First-principles data

r²SCAN+rVV10 predicts that tetragonal ZrO$_{2}$ (101) on an orthorhombic Ag$_{2}$GeS$_{3}$ (100) substrate has a work of separation W$_{sep}$ of 0.40 J/m², a shortest film–substrate distance of 2.42 Å and an interfacial dipole of 0.39 eV. r²SCAN+rVV10 gives rhombohedral MnTiO$_{3}$ (0001) on a trigonal BaMg$_{2}$Bi$_{2}$ (0001) substrate a work of separation W$_{sep}$ of 1.70 J/m², a shortest film–substrate distance of 2.26 Å and an interfacial dipole of -2.26 eV. r²SCAN+rVV10 gives HfN (110) covered by Mo (110) a work of separation W$_{sep}$ of 4.16 J/m², an effective work of adhesion min(W$_{sep}$, 2γ_metal) of 4.16 J/m², a Young contact angle θ$_{Y}$ of 77 deg and an interfacial separation of 2.22 Å. r²SCAN+rVV10 gives I41/amd MoB(001) on Fm-3m NdSe(100) a work of separation W$_{sep}$ of 1.89 J/m², a shortest film–substrate distance of 2.64 Å and a contact potential difference of 2.16 eV. r²SCAN+rVV10 gives tetragonal CdZnTe$_{2}$ (100) [zincblende (110)] on a cubic CsPbF$_{3}$ (100) substrate a work of separation W$_{sep}$ of 0.23 J/m², a shortest film–substrate distance of 2.14 Å and an interfacial dipole of 1.10 eV. r²SCAN+rVV10 gives tetragonal AcOBr (001) on a tetragonal AlInAs$_{2}$ (001) [zincblende (100)] substrate a work of separation W$_{sep}$ of 0.40 J/m², a shortest film–substrate distance of 3.09 Å and an interfacial dipole of -0.18 eV. r²SCAN+rVV10 gives orthorhombic BaTiO$_{3}$ (100) on a half-Heusler YNiSb (100) substrate a work of separation W$_{sep}$ of 1.64 J/m², a shortest film–substrate distance of 1.80 Å and an interfacial dipole of 0.25 eV. r²SCAN+rVV10 gives cubic GaN (110) on a chalcopyrite ZnSnSb$_{2}$ (110) substrate a work of separation W$_{sep}$ of 1.06 J/m², a shortest film–substrate distance of 2.05 Å and an interfacial dipole of -0.04 eV. r²SCAN+rVV10 gives I41/amd MoB(001) on F-43m AlP(110) (remark: this method failed a lab check: work of separation) a work of separation W$_{sep}$ of 1.84 J/m². r²SCAN+rVV10 gives cubic Co$_{2}$MnGa (100) on a cubic BaZrO$_{3}$ (100) substrate (remark: this method failed a lab check: work of separation) a work of separation W$_{sep}$ of 3.01 J/m². r²SCAN+rVV10 predicts that LaScO$_{3}$ (100) covered by Co (0001) (remark: this method failed a lab check: a work of adhesion's change between two substrates) has a work of separation W$_{sep}$ of 1.47 J/m², an effective work of adhesion min(W$_{sep}$, 2γ_metal) of 1.47 J/m² and a Young contact angle θ$_{Y}$ of 115 deg. r²SCAN+rVV10 gives LaOBr (001) covered by RuAl (110) (remark: this method failed a lab check: a work of adhesion's change between two substrates) a work of separation W$_{sep}$ of 0.49 J/m², an effective work of adhesion min(W$_{sep}$, 2γ_metal) of 0.49 J/m² and a Young contact angle θ$_{Y}$ of 145 deg. r²SCAN+rVV10 gives Na(110) on HfSi2(101) (C49 structure) (remark: this method failed its lab check) a work of separation W$_{sep}$ of 1.16 J/m², an effective work of adhesion min(W$_{sep}$, 2γ_metal) of 0.53 J/m² and a Young contact angle θ$_{Y}$ of 0 deg. r²SCAN+rVV10 gives Pm-3m HfIr3(110) on P4mm PbTiO3(100) (remark: this method failed a lab check: work of separation) a work of separation W$_{sep}$ of 2.05 J/m². r²SCAN+rVV10 gives cubic SrTe (100) on a monoclinic Y$_{2}$MoO$_{6}$ (100) substrate a work of separation W$_{sep}$ of 0.89 J/m², a shortest film–substrate distance of 2.43 Å and an interfacial dipole of -0.18 eV. r²SCAN+rVV10 gives rhombohedral CuAlO$_{2}$ (01-12) on a tetragonal Ba$_{2}$ZnN$_{2}$ (001) substrate a work of separation W$_{sep}$ of 0.90 J/m², a shortest film–substrate distance of 1.97 Å and an interfacial dipole of 3.06 eV. r²SCAN+rVV10 gives orthorhombic Pt$_{2}$Ge$_{3}$ (100) on a pyrite-type PdAs$_{2}$ (110) substrate a work of separation W$_{sep}$ of 2.12 J/m², a shortest film–substrate distance of 2.43 Å and a contact potential difference of -0.18 eV. r²SCAN+rVV10 predicts that Fm-3m CaO(100) on Ia-3d Gd3Ga5O12(110) has a work of separation W$_{sep}$ of 1.56 J/m², a shortest film–substrate distance of 1.86 Å and an interfacial dipole of -0.69 eV. r²SCAN+rVV10 predicts that hexagonal C (0001) on a hexagonal PtSb (10-10) substrate has a work of separation W$_{sep}$ of 0.32 J/m², a shortest film–substrate distance of 3.48 Å and a contact potential difference of -0.48 eV. r²SCAN+rVV10 predicts that Pa-3 PtP2(100) on P63/mmc CuAlO2(10-10) has a work of separation W$_{sep}$ of 0.87 J/m², a shortest film–substrate distance of 1.65 Å and an interfacial dipole of 1.61 eV. r²SCAN+rVV10 predicts that β-YSF (10-10) on a cubic ZnSe (110) substrate has a work of separation W$_{sep}$ of 0.64 J/m², a shortest film–substrate distance of 2.27 Å and an interfacial dipole of 0.15 eV. r²SCAN+rVV10 predicts that cubic TiRu (111) on a monoclinic AlGa$_{3}$N$_{4}$ (010) [wurtzite (11-20)] substrate (remark: this method failed a lab check: work of separation) has a work of separation W$_{sep}$ of 3.29 J/m². r²SCAN+rVV10 gives Pnma BaBr2(001) on P63/mmc MoSe2(0001) a work of separation W$_{sep}$ of 0.28 J/m², a shortest film–substrate distance of 3.44 Å and an interfacial dipole of 0.20 eV. r²SCAN+rVV10 gives Fm-3m Al(111) on Pnma Ni2Si(100) a work of separation W$_{sep}$ of 3.56 J/m², a shortest film–substrate distance of 2.30 Å and a contact potential difference of -0.43 eV. r²SCAN+rVV10 gives Fm-3m Co2MnAl(111) on I4/mmm MoSi2(110) a work of separation W$_{sep}$ of 4.51 J/m², a shortest film–substrate distance of 2.16 Å and a contact potential difference of 0.00 eV. r²SCAN+rVV10 predicts that fcc Al (100) on a cubic NbO (100) substrate has a work of separation W$_{sep}$ of 2.95 J/m², a shortest film–substrate distance of 2.71 Å and a contact potential difference of 0.99 eV. r²SCAN+rVV10 gives CuZn(110) on NiSi(011) (MnP structure) a work of separation W$_{sep}$ of 2.71 J/m², an effective work of adhesion min(W$_{sep}$, 2γ_metal) of 2.71 J/m², a Young contact angle θ$_{Y}$ of 47 deg and an interfacial separation of 1.73 Å. r²SCAN+rVV10 predicts that monoclinic AlGa$_{3}$N$_{4}$ (010) [wurtzite (11-20)] on an orthorhombic BaPdS$_{2}$ (010) substrate has a work of separation W$_{sep}$ of 0.62 J/m², a shortest film–substrate distance of 2.49 Å and an interfacial dipole of 1.54 eV. r²SCAN+rVV10 predicts that hexagonal Pm (0001) on a fcc Cu (111) substrate has a work of separation W$_{sep}$ of 2.80 J/m², a shortest film–substrate distance of 2.70 Å and a contact potential difference of -1.62 eV. r²SCAN+rVV10 predicts that CoSi$_{2}$ (111) covered by Ir (111) (remark: this method failed its lab check) has a work of separation W$_{sep}$ of 4.45 J/m², an effective work of adhesion min(W$_{sep}$, 2γ_metal) of 4.45 J/m² and a Young contact angle θ$_{Y}$ of 58 deg. r²SCAN+rVV10 predicts that rhombohedral LaCuO$_{3}$ (01-12) on a hexagonal MoN (10-10) substrate has a work of separation W$_{sep}$ of 4.58 J/m², a shortest film–substrate distance of 1.84 Å and a contact potential difference of 2.13 eV. r²SCAN+rVV10 gives MoSi$_{2}$ (001) covered by Rh (111) (remark: this method failed its lab check) a work of separation W$_{sep}$ of 5.07 J/m², an effective work of adhesion min(W$_{sep}$, 2γ_metal) of 5.07 J/m² and a Young contact angle θ$_{Y}$ of 26 deg.